Compound  Symmetry  System  Functional  Ionization energy [eV]
rhombohedral SbSeCl  R$\bar{3}$m  2D slab, number of layers: 2  HSE12+SOC  6.30
Sc3Ga2N5  Immm  (010) surface, 8.9 Å film  DFT (r2SCAN)  4.22
tetragonal BaO$_{2}$  -  (100) face, 9.4 Å thick film  HSE12  4.34
hexagonal YCuSi  P6$_{3}$/mmc  (11$\bar{2}$0) face, 4.1 Å thick film  DFT-PBEsol  3.83